Relaxed structures from a DFT study of the ligand transfer F* + SiCl(CH3)3 → Cl* + SiF(CH3)3, which hands Cl to a top Zr atom (originally bonded to 5 F and 3 O) on fluorinated monoclinic ZrO2(-111), with 18.0 F per nm²

They can include metastable forms and reference structures, such as a clean host or a free molecule. Learned potentials proposed many of the starting structures, and made any amorphous part.

A slab (C3ClF48H9O48SiZr36), relaxed in r2SCAN+rVV10 with the first 48 atoms held:
146
Lattice="11.9703 0 0 -4.9808 11.1149 0 0 0 30" pbc="T T F"
F 9.416 1.998 6.005
F 3.769 5.708 6.004
F -1.879 9.416 6
F 6.556 1.361 6.582
F 0.907 5.067 6.582
F 7.224 8.771 6.582
F 2.499 2.951 6.812
F 8.819 6.657 6.812
F 3.168 10.36 6.813
F -0.054 2.424 6.918
F 6.268 6.127 6.92
F 0.618 9.832 6.919
F 1.662 0.015 7.116
F 7.983 3.722 7.116
F 2.332 7.427 7.116
F 10.669 0.321 7.457
F 5.018 4.027 7.457
F -0.633 7.733 7.457
Zr 9.733 2.516 7.792
Zr 4.082 6.221 7.793
Zr -1.568 9.925 7.79
O 4.276 0.652 7.855
O -1.375 4.358 7.854
O 4.945 8.062 7.856
Zr 6.382 0.217 8.083
Zr 0.73 3.923 8.081
Zr 7.05 7.628 8.082
Zr 3.832 2.529 8.253
Zr -1.818 6.235 8.253
Zr 4.502 9.94 8.254
F 8.421 0.907 8.529
F 2.77 4.612 8.528
F -2.88 8.319 8.529
Zr 0.496 0.382 8.725
Zr 6.815 4.087 8.724
Zr 1.165 7.793 8.724
F 1.828 2.098 8.913
F 8.149 5.802 8.914
F 2.499 9.507 8.915
O 5.924 2.207 8.965
O 0.273 5.912 8.964
O 6.593 9.617 8.966
O -0.662 2.122 9.224
O 5.658 5.827 9.225
O 0.008 9.533 9.225
O 8.57 3.279 9.473
O 2.92 6.984 9.473
O -2.73 10.69 9.473
O 3.851 2.965 10.198
O -1.799 6.67 10.201
O 4.521 10.374 10.2
O 6.657 0.241 10.513
O 1.005 3.947 10.512
O 7.327 7.651 10.516
O 0.224 0.288 10.84
O 6.544 3.993 10.839
O 0.893 7.698 10.84
Zr 5.558 2.02 11.126
Zr -0.093 5.724 11.126
Zr 6.227 9.429 11.127
O 4.251 0.462 11.305
Zr -0.284 2.362 11.336
O -1.398 4.166 11.313
Zr 6.037 6.066 11.339
O 4.922 7.871 11.313
Zr 0.385 9.772 11.335
Zr 8.606 3.54 11.545
Zr 2.957 7.244 11.544
Zr -2.693 10.951 11.543
O 9.72 1.736 11.563
O 4.071 5.44 11.565
O -1.58 9.146 11.564
Zr 2.769 3.882 11.749
Zr 8.419 0.179 11.75
Zr -2.881 7.587 11.754
O 1.776 1.91 12.032
O 8.099 5.61 12.036
O 2.45 9.317 12.033
O 7.32 1.958 12.368
O 1.67 5.661 12.368
O -3.98 9.368 12.372
O 4.477 2.933 12.683
O -1.175 6.637 12.689
O 5.147 10.346 12.684
O -0.259 2.609 13.407
O 6.065 6.317 13.407
O 0.419 10.037 13.4
O 2.672 0.097 13.652
O 8.987 3.786 13.66
O 3.337 7.493 13.658
O 2.4 3.689 13.902
O -3.254 7.391 13.904
O 3.07 11.103 13.904
F 0.183 0.094 13.974
F 6.501 3.797 13.975
F 0.849 7.513 13.959
Zr 1.509 1.818 14.146
Zr 7.83 5.519 14.15
Zr 2.182 9.227 14.142
F -0.098 4.972 14.348
F 5.554 1.275 14.356
F 6.216 8.682 14.35
Zr 4.494 3.361 14.628
Zr -1.152 7.066 14.63
Zr 5.164 10.772 14.629
Zr 7.595 1.969 14.806
Zr 1.945 5.674 14.799
Zr -3.71 9.373 14.795
O 9.699 1.535 15.025
O 4.053 5.24 15.012
O -1.601 8.952 14.976
Zr -1.414 3.379 15.103
Zr 4.906 7.085 15.105
Zr -0.746 10.795 15.086
F 3.302 1.87 15.434
F -2.348 5.58 15.433
F 3.965 9.286 15.431
F 0.999 9.574 15.746
F 0.343 2.174 15.76
F 6.661 5.878 15.761
F 8.398 3.455 15.977
F 0.229 6.624 16.044
F 2.758 7.155 15.975
F -2.901 10.855 15.968
F 5.836 2.93 16.068
F 6.507 10.34 16.065
F 7.418 0.807 16.296
F 1.789 4.51 16.289
F 8.089 8.217 16.285
F 4.556 0.166 16.888
F -1.077 3.914 16.881
F 5.239 7.613 16.885
H -1.426 8.813 17.613
H -1.084 7.134 18.114
H 1.608 9.764 18.193
H 1.882 8.019 18.36
C -1.356 8.131 18.465
H -2.346 8.075 18.921
C 1.598 8.927 18.896
H 4.242 0.018 19.65
Si -0.084 8.77 19.673
H 2.353 9.117 19.661
C -0.631 10.374 20.429
H -1.59 10.265 20.938
Cl 0.052 7.349 21.184
H 0.098 10.734 21.156

A slab (C3ClF48H9O48SiZr36), relaxed in r2SCAN+rVV10 with the first 48 atoms held:
146
Lattice="11.9703 0 0 -4.9808 11.1149 0 0 0 30" pbc="T T F"
F 9.416 1.998 6.005
F 3.769 5.708 6.004
F -1.879 9.416 6
F 6.556 1.361 6.582
F 0.907 5.067 6.582
F 7.224 8.771 6.582
F 2.499 2.951 6.812
F 8.819 6.657 6.812
F 3.168 10.36 6.813
F -0.054 2.424 6.918
F 6.268 6.127 6.92
F 0.618 9.832 6.919
F 1.662 0.015 7.116
F 7.983 3.722 7.116
F 2.332 7.427 7.116
F 10.669 0.321 7.457
F 5.018 4.027 7.457
F -0.633 7.733 7.457
Zr 9.733 2.516 7.792
Zr 4.082 6.221 7.793
Zr -1.568 9.925 7.79
O 4.276 0.652 7.855
O -1.375 4.358 7.854
O 4.945 8.062 7.856
Zr 6.382 0.217 8.083
Zr 0.73 3.923 8.081
Zr 7.05 7.628 8.082
Zr 3.832 2.529 8.253
Zr -1.818 6.235 8.253
Zr 4.502 9.94 8.254
F 8.421 0.907 8.529
F 2.77 4.612 8.528
F -2.88 8.319 8.529
Zr 0.496 0.382 8.725
Zr 6.815 4.087 8.724
Zr 1.165 7.793 8.724
F 1.828 2.098 8.913
F 8.149 5.802 8.914
F 2.499 9.507 8.915
O 5.924 2.207 8.965
O 0.273 5.912 8.964
O 6.593 9.617 8.966
O -0.662 2.122 9.224
O 5.658 5.827 9.225
O 0.008 9.533 9.225
O 8.57 3.279 9.473
O 2.92 6.984 9.473
O -2.73 10.69 9.473
O 3.852 2.96 10.198
O -1.797 6.674 10.195
O 4.522 10.372 10.209
O 6.663 0.245 10.527
O 1.005 3.945 10.509
O 7.321 7.658 10.513
O 0.222 0.288 10.842
O 6.544 3.988 10.84
O 0.892 7.698 10.838
Zr 5.556 2.021 11.129
Zr -0.093 5.724 11.123
Zr 6.223 9.432 11.139
O 4.252 0.463 11.312
Zr -0.285 2.363 11.336
O -1.403 4.167 11.295
Zr 6.033 6.068 11.331
O 4.92 7.871 11.319
Zr 0.389 9.773 11.34
Zr 8.611 3.544 11.54
Zr 2.953 7.241 11.542
Zr -2.693 10.952 11.544
O 9.721 1.736 11.565
O 4.066 5.44 11.551
O -1.577 9.149 11.565
Zr 2.769 3.883 11.747
Zr -2.878 7.589 11.74
Zr 8.43 0.17 11.769
O 1.78 1.908 12.032
O 8.091 5.619 12.018
O 2.451 9.307 12.036
O 7.327 1.957 12.39
O 1.666 5.661 12.367
O -3.977 9.371 12.37
O 4.48 2.948 12.678
O -1.176 6.63 12.676
O 5.143 10.333 12.721
O -0.241 2.659 13.397
O 6.046 6.298 13.4
O 0.425 10.039 13.404
O 8.984 3.821 13.65
O 2.657 0.085 13.663
O 3.326 7.47 13.661
F 0.171 0.124 13.942
O 2.401 3.699 13.902
O -3.25 7.392 13.881
O 3.061 11.077 13.909
F 6.503 3.796 13.988
F 0.84 7.503 13.964
Zr 1.504 1.828 14.14
Zr 7.823 5.533 14.131
Zr 2.18 9.216 14.145
F 5.523 1.293 14.338
F 6.232 8.648 14.341
F -0.107 4.989 14.365
Zr 4.487 3.366 14.631
Zr -1.165 7.057 14.624
Zr 7.597 1.962 14.738
Zr 5.184 10.77 14.678
Zr 1.943 5.684 14.794
Zr -3.685 9.378 14.778
O 9.696 1.549 14.87
O 4.044 5.247 15.033
O -1.574 8.946 14.967
Zr -1.423 3.388 15.097
Zr 4.905 7.084 15.1
Zr -0.74 10.796 15.101
F 3.283 1.88 15.436
F -2.37 5.576 15.438
F 3.983 9.255 15.423
F 0.31 2.141 15.75
F 6.666 5.89 15.756
F 0.996 9.558 15.754
F 8.421 3.388 15.975
F 2.731 7.17 15.977
F 6.664 10.265 15.998
F -2.835 10.829 15.99
F 5.799 2.957 16.084
F 0.178 6.653 16.07
F 7.327 0.803 16.22
F 1.764 4.523 16.286
F 8.185 8.181 16.26
F 4.602 0.205 16.888
F -1.079 3.903 16.881
F 5.223 7.59 16.9
Cl 9.885 0.488 17.789
H 2.039 9.645 17.834
H 6.619 1.456 18.463
H 3.438 8.744 18.452
C 2.68 9.491 18.701
Si 3.448 11.083 19.248
C 7.225 1.372 19.365
H 7.739 2.32 19.53
H 2.058 9.088 19.504
H 6.551 1.201 20.21
H 5.195 10.103 20.692
C 4.449 10.891 20.801
H 9.948 0.704 21.05
H 3.798 10.631 21.639

A slab (C3ClF48H9O48SiZr36), relaxed in r2SCAN+rVV10 with the first 48 atoms held:
146
Lattice="11.9703 0 0 -4.9808 11.1149 0 0 0 30" pbc="T T F"
F 9.416 1.998 6.005
F 3.769 5.708 6.004
F -1.879 9.416 6
F 6.556 1.361 6.582
F 0.907 5.067 6.582
F 7.224 8.771 6.582
F 2.499 2.951 6.812
F 8.819 6.657 6.812
F 3.168 10.36 6.813
F -0.054 2.424 6.918
F 6.268 6.127 6.92
F 0.618 9.832 6.919
F 1.662 0.015 7.116
F 7.983 3.722 7.116
F 2.332 7.427 7.116
F 10.669 0.321 7.457
F 5.018 4.027 7.457
F -0.633 7.733 7.457
Zr 9.733 2.516 7.792
Zr 4.082 6.221 7.793
Zr -1.568 9.925 7.79
O 4.276 0.652 7.855
O -1.375 4.358 7.854
O 4.945 8.062 7.856
Zr 6.382 0.217 8.083
Zr 0.73 3.923 8.081
Zr 7.05 7.628 8.082
Zr 3.832 2.529 8.253
Zr -1.818 6.235 8.253
Zr 4.502 9.94 8.254
F 8.421 0.907 8.529
F 2.77 4.612 8.528
F -2.88 8.319 8.529
Zr 0.496 0.382 8.725
Zr 6.815 4.087 8.724
Zr 1.165 7.793 8.724
F 1.828 2.098 8.913
F 8.149 5.802 8.914
F 2.499 9.507 8.915
O 5.924 2.207 8.965
O 0.273 5.912 8.964
O 6.593 9.617 8.966
O -0.662 2.122 9.224
O 5.658 5.827 9.225
O 0.008 9.533 9.225
O 8.57 3.279 9.473
O 2.92 6.984 9.473
O -2.73 10.69 9.473
O 3.852 2.958 10.198
O -1.796 6.675 10.194
O 4.521 10.372 10.212
O 6.664 0.243 10.53
O 1.006 3.945 10.509
O 7.319 7.661 10.512
O 0.222 0.289 10.842
O 6.544 3.986 10.839
O 0.893 7.699 10.838
Zr 5.559 2.019 11.129
Zr -0.093 5.724 11.123
Zr 6.22 9.435 11.143
O 4.254 0.462 11.316
Zr -0.285 2.362 11.334
O -1.402 4.167 11.29
Zr 6.033 6.068 11.326
O 4.92 7.873 11.323
Zr 0.391 9.773 11.344
Zr 8.611 3.542 11.539
O 4.065 5.441 11.549
Zr 2.952 7.243 11.541
Zr -2.692 10.952 11.544
O 9.721 1.736 11.564
O -1.576 9.149 11.567
Zr 2.77 3.883 11.745
Zr -2.879 7.59 11.738
Zr 8.431 0.169 11.779
O 1.781 1.906 12.033
O 8.089 5.62 12.012
O 2.451 9.308 12.044
O 7.327 1.954 12.394
O 1.665 5.661 12.367
O -3.976 9.373 12.37
O 4.48 2.95 12.676
O -1.177 6.631 12.674
O 5.144 10.34 12.732
O -0.241 2.654 13.394
O 6.045 6.289 13.396
O 0.426 10.035 13.411
O 8.997 3.835 13.639
O 2.656 0.082 13.663
O 3.327 7.467 13.657
O 2.399 3.698 13.9
O -3.25 7.391 13.878
O 3.058 11.073 13.928
F 0.17 0.12 13.961
F 6.506 3.791 13.987
F 0.838 7.502 13.965
Zr 1.506 1.824 14.141
Zr 7.827 5.529 14.128
Zr 2.177 9.213 14.158
F 5.513 1.295 14.339
F 6.237 8.64 14.326
F -0.107 4.99 14.356
Zr 4.482 3.368 14.628
Zr -1.168 7.058 14.621
Zr 5.185 10.776 14.694
Zr 7.583 1.956 14.755
Zr 1.939 5.684 14.788
Zr -3.685 9.373 14.775
O 9.686 1.557 14.864
O 4.038 5.25 15.03
O -1.575 8.946 14.972
Zr -1.424 3.392 15.082
Zr 4.91 7.079 15.074
Zr -0.741 10.795 15.109
F 3.28 1.881 15.436
F -2.371 5.578 15.438
F 3.996 9.243 15.421
F 0.309 2.142 15.746
F 6.669 5.886 15.749
F 1.004 9.568 15.77
F 8.412 3.401 15.962
F 2.713 7.182 15.966
F 6.664 10.224 16.006
F -2.847 10.831 15.987
F 5.785 2.97 16.085
F 0.168 6.647 16.068
F 7.286 0.822 16.24
F 1.763 4.525 16.284
F 8.191 8.17 16.262
F 4.569 0.193 16.9
F -1.084 3.9 16.87
F 5.215 7.562 16.888
Cl 9.833 0.562 17.676
H 3.231 8.629 17.917
H 2.156 9.952 18.411
H 6.291 8.818 18.614
C 2.981 9.31 18.73
Si 4.44 10.317 19.26
C 6.001 9.355 19.518
H 2.632 8.701 19.57
H 6.818 10.02 19.804
H 5.862 8.622 20.317
H 8.115 0.891 20.503
C 9.017 0.309 20.695
H 9.834 1.001 20.906
H 3.866 10.819 21.59

A slab (ClF47O48Zr36), relaxed in r2SCAN+rVV10 with the first 48 atoms held:
132
Lattice="11.9703 0 0 -4.9808 11.1149 0 0 0 30" pbc="T T F"
F 9.416 1.998 6.005
F 3.769 5.708 6.004
F -1.879 9.416 6
F 6.556 1.361 6.582
F 0.907 5.067 6.582
F 7.224 8.771 6.582
F 2.499 2.951 6.812
F 8.819 6.657 6.812
F 3.168 10.36 6.813
F -0.054 2.424 6.918
F 6.268 6.127 6.92
F 0.618 9.832 6.919
F 1.662 0.015 7.116
F 7.983 3.722 7.116
F 2.332 7.427 7.116
F 10.669 0.321 7.457
F 5.018 4.027 7.457
F -0.633 7.733 7.457
Zr 9.733 2.516 7.792
Zr 4.082 6.221 7.793
Zr -1.568 9.925 7.79
O 4.276 0.652 7.855
O -1.375 4.358 7.854
O 4.945 8.062 7.856
Zr 6.382 0.217 8.083
Zr 0.73 3.923 8.081
Zr 7.05 7.628 8.082
Zr 3.832 2.529 8.253
Zr -1.818 6.235 8.253
Zr 4.502 9.94 8.254
F 8.421 0.907 8.529
F 2.77 4.612 8.528
F -2.88 8.319 8.529
Zr 0.496 0.382 8.725
Zr 6.815 4.087 8.724
Zr 1.165 7.793 8.724
F 1.828 2.098 8.913
F 8.149 5.802 8.914
F 2.499 9.507 8.915
O 5.924 2.207 8.965
O 0.273 5.912 8.964
O 6.593 9.617 8.966
O -0.662 2.122 9.224
O 5.658 5.827 9.225
O 0.008 9.533 9.225
O 8.57 3.279 9.473
O 2.92 6.984 9.473
O -2.73 10.69 9.473
O 3.851 2.939 10.199
O -1.807 6.683 10.197
O 4.513 10.35 10.231
O 1.005 3.945 10.495
O 7.319 7.68 10.533
O 6.674 0.229 10.559
O 0.228 0.287 10.846
O 6.54 3.973 10.838
O 0.888 7.698 10.835
Zr 5.569 2.006 11.129
Zr -0.118 5.735 11.133
O -1.402 4.158 11.243
Zr 6.217 9.441 11.169
O 4.261 0.456 11.339
Zr -0.3 2.363 11.295
Zr 6.035 6.069 11.331
O 4.924 7.871 11.363
Zr 0.397 9.757 11.36
O 9.709 1.734 11.484
Zr 8.611 3.538 11.529
O 4.054 5.433 11.526
Zr 2.949 7.242 11.529
O -1.589 9.148 11.549
Zr -2.686 10.941 11.55
Zr 2.769 3.886 11.716
Zr 8.445 0.158 11.828
Zr -2.873 7.579 11.768
O 1.761 1.929 12.042
O 8.063 5.627 11.99
O 2.453 9.269 12.078
O 7.332 1.942 12.409
O 1.643 5.657 12.356
O -3.975 9.386 12.424
O 4.49 2.955 12.677
O -1.188 6.616 12.694
O 5.165 10.375 12.776
O -0.283 2.643 13.388
O 6.018 6.202 13.404
O 0.383 9.925 13.425
O 9.135 3.987 13.561
O 2.661 0.135 13.651
O 3.301 7.363 13.653
O 2.428 3.727 13.886
O -3.29 7.339 13.917
F 6.542 3.736 13.992
O 2.956 10.976 13.955
F 0.141 0.189 14.13
Zr 1.525 1.851 14.121
Zr 7.821 5.496 14.129
F 0.77 7.416 14.091
Zr 2.135 9.11 14.217
F 5.47 1.214 14.295
O 9.502 1.615 14.295
F 6.237 8.561 14.27
F -0.119 5.019 14.525
Zr 4.499 3.376 14.617
Zr 2.001 5.69 14.698
Zr -1.256 7.018 14.712
Zr 5.106 10.871 14.748
Zr 7.477 1.838 14.756
Zr -3.772 9.338 14.829
Zr 10.504 3.261 14.968
O -1.675 8.943 14.956
O 4.055 5.237 15.097
Zr 4.926 7.077 15.093
Zr -0.798 10.748 15.095
F 3.272 1.922 15.429
F 4.024 9.22 15.382
F -2.381 5.463 15.551
F 0.549 2.722 15.694
F 8.423 3.336 15.84
F 6.673 5.87 15.763
F 0.963 9.6 15.792
F 2.587 7.317 15.883
F 5.827 2.825 16.047
F 6.516 10.071 16.04
F -2.944 10.859 15.965
F 7.552 0.717 16.293
F -0.21 6.862 16.327
F 8.162 8.119 16.296
F 1.753 4.844 16.369
F 4.524 0.23 16.857
Cl 10.447 1.474 16.862
F 5.142 7.495 16.918

A slab (C3ClF48H9O48SiZr36), relaxed in r2SCAN+rVV10 with the first 48 atoms held:
146
Lattice="11.9703 0 0 -4.9808 11.1149 0 0 0 30" pbc="T T F"
F 9.416 1.998 6.005
F 3.769 5.708 6.004
F -1.879 9.416 6
F 6.556 1.361 6.582
F 0.907 5.067 6.582
F 7.224 8.771 6.582
F 2.499 2.951 6.812
F 8.819 6.657 6.812
F 3.168 10.36 6.813
F -0.054 2.424 6.918
F 6.268 6.127 6.92
F 0.618 9.832 6.919
F 1.662 0.015 7.116
F 7.983 3.722 7.116
F 2.332 7.427 7.116
F 10.669 0.321 7.457
F 5.018 4.027 7.457
F -0.633 7.733 7.457
Zr 9.733 2.516 7.792
Zr 4.082 6.221 7.793
Zr -1.568 9.925 7.79
O 4.276 0.652 7.855
O -1.375 4.358 7.854
O 4.945 8.062 7.856
Zr 6.382 0.217 8.083
Zr 0.73 3.923 8.081
Zr 7.05 7.628 8.082
Zr 3.832 2.529 8.253
Zr -1.818 6.235 8.253
Zr 4.502 9.94 8.254
F 8.421 0.907 8.529
F 2.77 4.612 8.528
F -2.88 8.319 8.529
Zr 0.496 0.382 8.725
Zr 6.815 4.087 8.724
Zr 1.165 7.793 8.724
F 1.828 2.098 8.913
F 8.149 5.802 8.914
F 2.499 9.507 8.915
O 5.924 2.207 8.965
O 0.273 5.912 8.964
O 6.593 9.617 8.966
O -0.662 2.122 9.224
O 5.658 5.827 9.225
O 0.008 9.533 9.225
O 8.57 3.279 9.473
O 2.92 6.984 9.473
O -2.73 10.69 9.473
O 3.85 2.963 10.21
O -1.8 6.665 10.203
O 4.525 10.378 10.194
O 6.65 0.247 10.514
O 1.018 3.953 10.54
O 7.329 7.65 10.518
O 0.224 0.29 10.843
O 6.541 3.994 10.843
O 0.898 7.695 10.84
Zr 5.55 2.026 11.147
Zr -0.106 5.735 11.147
Zr 6.232 9.428 11.126
O 4.252 0.46 11.326
Zr -0.279 2.374 11.349
O -1.402 4.169 11.298
Zr 6.042 6.071 11.337
O 4.915 7.874 11.292
Zr 0.381 9.772 11.322
Zr 8.611 3.541 11.543
Zr 2.965 7.25 11.527
O -1.589 9.146 11.535
Zr -2.699 10.944 11.54
O 9.732 1.737 11.574
O 4.069 5.442 11.568
Zr 8.427 0.177 11.735
Zr 2.79 3.865 11.775
Zr -2.861 7.58 11.767
O 1.779 1.903 12.047
O 8.106 5.607 12.032
O 2.441 9.323 12.021
O 7.329 1.959 12.367
O 1.673 5.664 12.405
O -3.988 9.362 12.379
O 4.466 2.912 12.727
O -1.143 6.661 12.701
O 5.137 10.33 12.674
O -0.229 2.698 13.416
O 6.094 6.39 13.387
O 0.383 9.956 13.398
O 2.631 0.032 13.638
O 3.3 7.503 13.648
O 8.989 3.783 13.657
F 6.486 3.828 13.937
O -3.256 7.399 13.915
O 3.069 11.094 13.88
F 0.138 0.13 13.951
O 2.409 3.667 13.957
Zr 1.506 1.801 14.146
Zr 7.822 5.523 14.133
Zr 2.162 9.235 14.128
F 0.844 7.468 14.209
F 5.599 1.221 14.328
F 6.203 8.715 14.36
F -0.119 5.079 14.496
Zr 5.135 10.78 14.622
Zr 4.538 3.358 14.713
Zr 2.046 5.675 14.654
Zr -1.217 7.095 14.718
Zr 7.635 1.972 14.754
O 4.11 5.274 14.807
Zr -3.718 9.423 14.762
O 9.753 1.57 14.939
O -1.649 9.006 15.021
Zr -1.407 3.417 15.145
Zr 4.917 7.121 15.099
Zr -0.747 10.799 15.08
F 3.35 1.762 15.322
F -2.411 5.552 15.438
F 3.954 9.265 15.426
F 6.624 5.846 15.747
F 0.373 2.235 15.762
F 1.04 9.679 15.757
F -3.002 10.953 15.938
F 6.04 2.821 16.004
F 8.425 3.447 15.955
F 2.827 7.086 15.977
F 6.456 10.385 16.072
F 7.596 0.781 16.257
F 1.633 4.772 16.273
F 8.067 8.268 16.267
F -0.276 6.914 16.384
F 3.891 3.675 16.845
F 4.492 0.169 16.904
F 5.25 7.574 16.906
Cl -1.143 3.84 17.471
H 2.534 1.339 18.199
H 1.384 2.695 18.215
Si 3.691 3.485 18.515
H 5.535 1.864 18.609
C 2.293 2.295 18.669
H 2.388 5.562 18.657
H 6.134 3.514 18.835
H 4.121 5.893 18.817
C 5.321 2.826 19.077
C 3.322 5.199 19.09
H 2.079 2.101 19.723
H 5.316 2.682 20.161
H 3.223 5.221 20.178

A slab (C3ClF48H9O48SiZr36), relaxed in r2SCAN+rVV10 with the first 48 atoms held:
146
Lattice="11.9703 0 0 -4.9808 11.1149 0 0 0 30" pbc="T T F"
F 9.416 1.998 6.005
F 3.769 5.708 6.004
F -1.879 9.416 6
F 6.556 1.361 6.582
F 0.907 5.067 6.582
F 7.224 8.771 6.582
F 2.499 2.951 6.812
F 8.819 6.657 6.812
F 3.168 10.36 6.813
F -0.054 2.424 6.918
F 6.268 6.127 6.92
F 0.618 9.832 6.919
F 1.662 0.015 7.116
F 7.983 3.722 7.116
F 2.332 7.427 7.116
F 10.669 0.321 7.457
F 5.018 4.027 7.457
F -0.633 7.733 7.457
Zr 9.733 2.516 7.792
Zr 4.082 6.221 7.793
Zr -1.568 9.925 7.79
O 4.276 0.652 7.855
O -1.375 4.358 7.854
O 4.945 8.062 7.856
Zr 6.382 0.217 8.083
Zr 0.73 3.923 8.081
Zr 7.05 7.628 8.082
Zr 3.832 2.529 8.253
Zr -1.818 6.235 8.253
Zr 4.502 9.94 8.254
F 8.421 0.907 8.529
F 2.77 4.612 8.528
F -2.88 8.319 8.529
Zr 0.496 0.382 8.725
Zr 6.815 4.087 8.724
Zr 1.165 7.793 8.724
F 1.828 2.098 8.913
F 8.149 5.802 8.914
F 2.499 9.507 8.915
O 5.924 2.207 8.965
O 0.273 5.912 8.964
O 6.593 9.617 8.966
O -0.662 2.122 9.224
O 5.658 5.827 9.225
O 0.008 9.533 9.225
O 8.57 3.279 9.473
O 2.92 6.984 9.473
O -2.73 10.69 9.473
O 3.85 2.962 10.212
O -1.8 6.665 10.202
O 4.525 10.379 10.193
O 6.65 0.249 10.515
O 1.017 3.952 10.54
O 7.329 7.65 10.518
O 0.224 0.29 10.843
O 6.541 3.994 10.843
O 0.898 7.694 10.84
Zr 5.55 2.027 11.15
Zr -0.106 5.734 11.146
Zr 6.232 9.428 11.125
O 4.253 0.46 11.326
O -1.402 4.169 11.3
Zr 6.041 6.07 11.335
O 4.915 7.874 11.289
Zr 0.381 9.772 11.323
Zr -0.278 2.374 11.351
Zr 8.611 3.541 11.543
Zr 2.965 7.249 11.525
O -1.588 9.147 11.535
Zr -2.699 10.946 11.54
O 9.732 1.737 11.574
O 4.069 5.442 11.566
Zr 8.426 0.177 11.734
Zr 2.79 3.863 11.776
Zr -2.861 7.582 11.766
O 1.779 1.903 12.048
O 8.105 5.606 12.032
O 2.442 9.322 12.019
O 7.329 1.961 12.37
O 1.673 5.663 12.404
O -3.987 9.363 12.379
O 4.471 2.916 12.733
O -1.146 6.661 12.699
O 5.137 10.329 12.673
O -0.228 2.697 13.419
O 6.09 6.384 13.386
O 0.385 9.957 13.397
O 2.636 0.039 13.637
O 3.305 7.502 13.643
O 8.985 3.782 13.659
F 0.138 0.129 13.949
O -3.258 7.398 13.914
O 3.069 11.093 13.879
O 2.411 3.666 13.955
F 6.483 3.826 13.954
Zr 7.823 5.523 14.132
Zr 2.162 9.232 14.128
Zr 1.507 1.799 14.153
F 0.842 7.469 14.19
F 5.597 1.221 14.329
F 6.204 8.713 14.357
F -0.125 5.078 14.486
Zr 5.135 10.782 14.62
Zr 4.532 3.359 14.722
Zr 2.037 5.676 14.65
Zr -1.218 7.095 14.714
Zr 7.633 1.971 14.754
O 4.106 5.275 14.822
Zr -3.72 9.424 14.764
O 9.75 1.57 14.938
O -1.653 9.006 15.019
Zr -1.405 3.416 15.148
Zr 4.913 7.122 15.088
Zr -0.747 10.799 15.078
F 3.35 1.77 15.342
F -2.411 5.552 15.439
F 3.957 9.263 15.423
F 6.628 5.859 15.745
F 0.369 2.228 15.764
F 1.042 9.672 15.754
F -3.013 10.96 15.93
F 6.029 2.809 16.015
F 8.42 3.446 15.959
F 2.805 7.098 15.967
F 6.451 10.381 16.071
F 7.599 0.779 16.256
F 1.629 4.754 16.254
F 8.062 8.268 16.269
F -0.259 6.909 16.37
F 4.486 0.137 16.904
F 3.896 3.693 16.895
F 5.223 7.555 16.908
Cl -1.135 3.834 17.472
H 6.559 3.938 18.293
H 5.902 5.585 18.321
H 2.879 6.049 18.489
Si 4.1 3.911 18.56
C 5.809 4.585 18.75
H 4.664 1.542 18.925
H 1.785 4.711 18.852
H 2.917 1.791 18.967
C 2.783 5.111 19.038
C 3.878 2.22 19.26
H 6.044 4.664 19.815
H 2.869 5.339 20.105
H 3.905 2.263 20.352
